Simulation summary

At the r2SCAN + one-dimensional multiphonon theory with HSE06 coupling level, Cl on O's site in monoclinic ZrO2 (P21/c) (on the O site with 3 Zr neighbours at a mean 2.09 Å, net spin 0 μB at charge +3 and 1 μB at charge +2, in a metastable form at charge +2) (remark: it has rearranged away from the named sites; the same atoms are lower as another defect; one charge is never the lowest (negative U); one vibration describes it poorly; one charge would lose its carrier to a band; from an extrapolated curve; near or past the s-wave limit, so it only shows fast capture; such values missed their lab check badly, and real capture can be far faster) shows a direct multiphonon capture cross-section at 300 K (electron capture at charge +3) of 3.1e-14 cm². According to transition-state theory on HSE06-D3(BJ)//r2SCAN+rVV10, the reaction Mg-O-H* + LaCp3 → Mg-O-La(C5H5)2* + CpH (next cycle's ligand exchange; following O-H* + MgCp2 → O-Mg(C5H5)* + CpH and then O-Mg(C5H5)* + H2O → O-Mg(OH)* + CpH; the grafted Mg is bonded to two O and one OH of the surface) on hydroxylated α-cristobalite SiO2(101) (single silanols, 4.9 OH/nm²) (1.63 nm² cell) (remark: r2SCAN+rVV10 missed its lab check on barriers; the reference surface relaxed to a lower form; the starting fragment isn't quite the equation's) has a log10 of the rate constant of crossing the barrier in s⁻¹ (from the adsorbed state, 100 °C) of 6.9, a log10 of the rate constant of crossing the barrier in s⁻¹ (from the adsorbed state, 200 °C) of 8.2, a log10 of the rate constant of crossing the barrier in s⁻¹ (from the adsorbed state, 300 °C) of 9.0 and a log10 of the rate constant of crossing the barrier in s⁻¹ (from the adsorbed state, 400 °C) of 9.5. According to RPBE//r2SCAN+rVV10, the etch reaction LaCl3(s) + 3 HI(g) → LaI3(g) + 3 HCl(g) of periodic bulk crystal of LaCl3 (P63/m) (remark: only r2SCAN+rVV10 has a lab check's verdict) has an overall reaction energy per atom removed of 1.65 eV. According to RPBE//rev-vdW-DF2, the reaction TaBr5(g) + H2(g) + NH3(g) → TaN(s) + 5 HBr(g) (remark: this method missed its lab check, putting depositions too far uphill) has an electronic reaction energy of 2.55 eV, a reaction free energy with each gas at 1 bar (200 °C) of 1.00 eV, a reaction free energy with each gas at 1 bar (300 °C) of 0.75 eV and a reaction free energy with each gas at 1 bar (400 °C) of 0.51 eV. At the optB88-vdW//rev-vdW-DF2 level, the reaction AlH(CH3)2* → AlH(CH3)* + CH3* on Al-terminated γ-TiAl(110) precovered with 3.7 CH3CH(CH3)O per nm² (1.37 nm² cell) (remark: the same calculation in rev-vdW-DF2 missed its lab check on clean surfaces' barriers; the layer rearranges into a higher form than its reference, and a lower one may exist; the search may have missed a lower arrangement of the layer; the barrier may be far too high, as the top wasn't joined to the reactant; any barrier to entering the layer is left out; no saddle, as the path falls straight to the products; further bonds break past the saddle) shows an energy of the proposed path's top relative to the gas-phase reactant of -0.62 eV. According to PBEsol ΔSCF on r2SCAN+rVV10 geometries, a C atom (bonded to 2 H, C and P) of intact adsorbed BuPO3H2 on bare Ru(0001) surface (coverage 0.63 per nm²) (remark: not checked against measurements) has a core-level C 1s binding-energy shift (relative to C bonded to 2 H, C and P in gaseous BuPO3H2, after adding the adsorbate-free surface's work function) of -0.81 eV. At the DD-r2SCAN level, a defect pair of Ge at a substitutional site and a N interstitial defect (Ge_{Si}–N_{i}) in Si (silicon) (net spin 0 μB at charge +1 and 1 μB at charge 0) (remark: other motions may carry the capture; such barriers missed their lab check, and real ones can be far lower) shows a Marcus capture barrier (electron capture at charge +1) of 0.58 eV. At the r2SCAN+rVV10 level, the reaction Si-O + H2S → Si-SH + H-O of one molecule with one Si-O bond in methylated silica glass (SiCOH) with three Si atoms per methyl group (simulation cell Si30C10O55H30) (at one 1.62 Å bond picked as typical, with the attacked Si bonded to 4 O, and the leaving O to 2 Si at an angle of 137° to the bond, in the product) (remark: the glass is a bond-switching model; the attacked bond doesn't fully break) shows a Bader charge of the attacked Si of 3.14 e, a Bader charge of the leaving O of -1.53 e, a Bader charge of the molecule's S of -0.64 e and a Bader charge of the transferred H of 0.67 e. At the HSE06 ΔSCF level, an Al atom (bonded to 1 H at 1.60 Å and 3 O at 1.72 to 1.80 Å; bonded to the added H; 4.3 Å into the amorphous Al2O3 from the interface at the Ga face (0001) of Al0.25Ga0.75N) at interstitial H (charge -1; 3.4 Å into the amorphous Al2O3 from the interface at the Ga face (0001) of Al0.25Ga0.75N) in a stack of Al2O3 layer on the (0001) surface of Al0.25Ga0.75N (remark: atoms' shifts narrowly missed their lab check; one small model of the interface; the glass has partly ordered; the frozen core made Al's shifts 12% off in test molecules) shows a core-level Al 2p binding-energy shift (relative to the same atom without the defect) of -0.60 eV. At the RPBE//rev-vdW-DF2 level, the reaction Cu(dmap)2* → Cu(CH3N(CH3)CH2CH(CH2)O)(dmap)* + H* on Al-terminated θ-CuAl2(001) precovered with 1.6 dmap per nm² (1.83 nm² cell, dmap: 1-dimethylamino-2-propoxide) (remark: the layer rearranges into a higher form than its reference, and a lower one may exist; the surface itself rearranges) shows an activation barrier from the adsorbed reactant of 2.18 eV. At the DFT (r2SCAN) level, a Ga atom (bonded to 6 O at 1.84 to 2.18 Å) in amorphous Ga2O3 (defect-free, quenched sample 7) (remark: such values missed their lab check; a learned potential made the glass) shows a quadrupole coupling C_Q of ⁷¹Ga of -22.6 MHz and a field-gradient asymmetry η of 0.51. According to TASK on r2SCAN geometries, heavily cadmium-doped InAlP2 (P-4m2) with 12.5% indium-site substitution (1.4×10²¹ cm⁻³) (ordered alloy, periodic array of neutral dopants, at the undoped r2SCAN lattice, no spin-orbit coupling) (remark: not checked against measurements) has an energy of the conduction valley at 0.21 of the way from Γ to Z relative to the band edge (undoped host) of 0.108 eV, a change on doping in the energy of the conduction valley at 0.21 of the way from Γ to Z relative to the band edge of 0.004 eV, an energy of the conduction valley at R relative to the band edge (undoped host) of 0.102 eV and a change on doping in the energy of the conduction valley at R relative to the band edge of 0.009 eV. At the DFT (r2SCAN) level, substitutional Al on an In site near the amorphous Al2O3/amorphous In3GaZn2O8 interface (2.3 Å into the amorphous In3GaZn2O8 from interface 1, at a site bonded to 5 O) (remark: one site in one model; shallow levels aren't counted) shows a stable charge with the Fermi level at the VBM of amorphous In3GaZn2O8 of 1 e and a stable charge with the Fermi level at the CBM of amorphous In3GaZn2O8 of 0.00 e. According to PBEsol + Landauer transport, Sn at the Σ3 symmetric tilt GB (coherent twin, plane (112), axis [1-10]) in bcc W (substituting for W, 2.71 solute atoms per nm²) (remark: the same calculation in r2SCAN missed its lab check on pure metals' clean boundaries; may not be converged) has a specific resistance added to the clean boundary's of 0.495 fΩ m², a specific resistance of 1.46 fΩ m², a mean electron reflection probability of 57.4 % and a Landauer conductance per area of 0.3931 ×10¹⁵ S/m². At the hybrid DFT (HSE06) level, a defect pair of a W substitutional on Hf and a Hf monovacancy (WHf–VHf) in ordered Hf0.5Zr0.5O2 (Pc, No. 7) (polar orthorhombic phase, Hf and Zr in alternate (001) planes, charge -3, spin 1/2, about C1 symmetry, nucleus: Hf with 7 O at 2.07 to 2.21 Å, 3.75 Å from the atom with the most spin) (remark: hardly checked against measurements for such a metal; the isotropic part lacks core polarization) shows a principal ¹⁷⁷Hf hyperfine value (smallest in size) of 2.39 MHz, a principal ¹⁷⁷Hf hyperfine value (middle in size) of 2.49 MHz and a principal ¹⁷⁷Hf hyperfine value (largest in size) of 3.30 MHz. At the r2SCAN ΔSCF on HSE06 geometries level, a Zr atom (bonded to 6 O at 1.96 to 2.24 Å; 2.5 Å from the defect's centre; 0.7 Å into the amorphous ZrO2 from the interface) at an O vacancy (charge +2; 0.9 Å into the amorphous Al2O3 from the interface) in a stack of amorphous ZrO2 on amorphous Al2O3 (remark: atoms' shifts narrowly missed their lab check; one small model of the interface; includes a wider rearrangement of the stack; atoms move off their sites) shows a core-level Zr 3d binding-energy shift (relative to the same atom without the defect) of -0.09 eV. According to DFT (r2SCAN), Hf0.5Zr0.5O2:Al,Ti (P21/c monoclinic), Al on 6.25% and Ti on 3.12% of cation sites, compensating vacancies on 1.56% of O sites (stress-free, one quasi-random Zr15Hf14Al2TiO63 cell) has a mean static permittivity (at fixed strain) of 19.3, a lowest principal static permittivity (at fixed strain) of 16.0, a middle principal static permittivity (at fixed strain) of 19.8 and a highest principal static permittivity (at fixed strain) of 22.0. According to DFT (r2SCAN), a defect pair of a Si substitutional on Hf and a Si substitutional on Hf (SiHf–SiHf) in HfO2 (hafnium oxide) (Pca2_1, No. 29) (charge -2, C1 symmetry, atom: the defect's Si with the longer distance to its nearest O, with 3 O and 1 Si as neighbours) has a single-atom (Einstein) wavenumber (stiffest axis, with all other atoms held) of 616 cm-1, a single-atom (Einstein) wavenumber (middle axis, with all other atoms held) of 597 cm-1 and a single-atom (Einstein) wavenumber (softest axis, with all other atoms held) of 528 cm-1. According to DFT (PBEsol), CoAl (cobalt aluminide) (Pm-3m, No. 221) (in compression along [100], other stresses relaxed) has a true compressive stress (at 0.8% compressive strain) of 1.96 GPa, a true compressive stress (at 2% compressive strain) of 5.41 GPa, a true compressive stress (at 4% compressive strain) of 11.9 GPa and a true compressive stress (at 6% compressive strain) of 19.5 GPa. According to HSE06 ΔSCF on r2SCAN+rVV10 geometries, an F atom (bonded to Cu of the surface) of reacted HF (split into F (on Cu) and H (on O)) on bare Cu2O(111) (coverage 0.81 per nm²) (remark: its lab check passed, but had no case like this; another termination may be more stable; the surface is metastable, as it has a lower form; includes a rearrangement of the slab; other products may be lower) has a core-level F 1s binding energy (from the vacuum level of the adsorbate-free surface, calibrated to one measured line) of 687.84 eV. According to PBE0-D3(BJ)//ωB97X-D3(BJ), gaseous GaCl2(hfac) (name: dichloro(hexafluoroacetylacetonato)gallium) (remark: not checked against measurements) has a vertical ionization energy of 10.58 eV, an adiabatic ionization energy of 10.10 eV, a vertical electron affinity of 2.22 eV, an adiabatic electron affinity of 2.80 eV and an anion vertical detachment energy of 3.34 eV. At the hybrid DFT (HSE06) level, a vanadium substitutional on Y in C-type yttrium oxide (on the Y site with 6 O neighbours at a mean 2.28 Å, net spin 1 μB at charge +3 and 0 μB at charge +2) (remark: the host also self-traps holes; such barriers missed their lab check, and real ones can be far lower) shows a classical capture barrier from the configuration-coordinate curves (hole capture at charge +2) of 0.19 eV. At the BEEF-vdW on rev-vdW-DF2 geometries level, an ordered monolayer of the phosphonic acid C7H9O3P (R-PO(OH)2 → RPO3H* + ½ H2, R = benzyl) on clean molybdenum (110) surface (3.58 molecules per nm², 1 per cell) (remark: this kind of calculation missed its lab check; such changes were mostly too negative) shows a change in work function on coating of -2.04 eV. According to RPBE on r2SCAN+rVV10 geometries, a shorted FeCAP made of (001)-oriented Pca21 Hf0.5Zr0.5O2 and (111)-oriented, titanium-terminated TiN electrodes (8 cation planes thick, ordered alloy, rock-salt TiN strained to fit the film, abrupt single-domain model, polarization counted from cubic fluorite, with Ta in place of the metal of the electrode's first plane at its top interface, polarized toward the top interface) (remark: not checked against measurements) has an out-of-plane electric field in the film (negative if it opposes the polarization) of 2.0 MV/cm.